1. t-HfO<sub>2</sub>:Sr (P42/nmc) with 6.25% Sr on the cation sublattice and 3.12% charge-compensating V_O on the O sublattice, clamped to the polar phase's (111) plane at 0% biaxial strain, in its own lowest orientation, one quasi-random Hf30Sr2O62 cell: r²SCAN+rVV10 (remark: the tetragonal cell is distorted, and is tetragonal only on average) mean Bader charge of Sr 1.60 e, mean Bader charge of Hf 2.73 e, mean Bader charge of O -1.37 e
2. H-covered Si(001)-2×1, with one P atom just under the site, reaction BH3(g) + H* → BH2* + H2(g) (exchange with a surface group; the two bonds swap partners) at a surface Si atom, 2.36 nm² cell: r²SCAN+rVV10 (remark: not checked against measurements; a higher saddle may lie on the way; a state may be no true minimum; the saddle covers only a later part of the step) reverse barrier (from the adsorbed products) 0.15 eV